First-principles data

the aqueous-phase deprotonation step [Au(C2H4NO2)(H2O)] → [Au(C2H4NO2)(OH)]⁻ + H⁺ (ligand, in any protonation state: glycinate) was studied in r²SCAN-D4/SMD//B3LYP-D4 with 12 explicit outer waters (remark: the same calculation in ωB97M-V/SMD missed its lab check; the method's mean absolute error on like measurements is 2.6 log units), where its pK_a at 25 °C equals 3.3.
Within ωB97M-V/SMD//B3LYP-D4 with no outer waters and a literature proton hydration energy, the dissociation of [Co(C10H13N2O8)(H2O)]⁻ into [Co(C10H12N2O8)(H2O)]²⁻ and H⁺ in water (ligand, in any protonation state: ethylenediaminetetraacetate) (remark: this method missed its lab check; the method's mean absolute error on like measurements is 4.1 log units) is found to have a pK_a at 25 °C of 1.5 and a ΔG° of reaction at 25 °C of 8.8 kJ/mol.